With HSE, we obtain for Bi on Si's site in diamond cubic Si (space group Fd-3m) (net spin 0 μB at charge +1 and 1 μB at charge 0) (remark: depends on the cell's size; such values missed their lab check) a Franck–Condon relaxation energy in charge state +1 after a vertical transition from charge state 0 of 0.01 eV, a Huang-Rhys parameter for charge state +1, from the relaxed geometry of charge state 0 of 0.32, an effective harmonic phonon energy of the q = +1 potential energy curve in the +1/0 configuration coordinate diagram of 40 meV, a Franck–Condon relaxation energy in charge state 0 after a vertical transition from charge state +1 of 0.01 eV, a Huang-Rhys parameter for charge state 0, from the relaxed geometry of charge state +1 of 0.31 and an effective harmonic phonon energy of the q = 0 potential energy curve in the +1/0 configuration coordinate diagram of 37 meV.